Compound  Space group  System  Functional  Remark  Maximum zone-center phonon frequency (no LO-TO splitting) [1/cm]
RhO$_2$F$_6$  #2  -  MACE-MPA-0+D3(BJ) (machine-learned potential)  without LO-TO splitting  1610
LuScSe$_2$  #123  -  HSE  without LO-TO splitting  219
rubidium arsenide  #225  -  AM05  without LO-TO splitting  79
W3Al2Si4  C2  -  GGA-PBEsol  without LO-TO splitting  434
ZnNi2In  Pmm2  on the lattice of ZnPt2In  r²SCAN  without LO-TO splitting  155
PtAg$_3$  #221  -1% (111) biaxial strain  PET-OMAD-S (machine-learned potential)  without LO-TO splitting  195
alpha-oxygen  #12  pressure: 1.5 GPa  rVV10  without LO-TO splitting  1498
CaB$_2$C$_2$  #58  -  MACE-MPA-0 (machine-learned potential)  without LO-TO splitting  877
Cu2CdGeSe2Te2  Fmm2  -  GGA-PBEsol  without LO-TO splitting  238
Rh$_2$CoAl$_3$  #123  -  PET-OMat-S (machine-learned potential)  without LO-TO splitting  384
Mg4AuTl  I422  -  GGA-PBEsol  without LO-TO splitting  250
Y$_3$IrCu$_2$Al$_3$  #189  -  PET-OMat-S (machine-learned potential)  without LO-TO splitting  303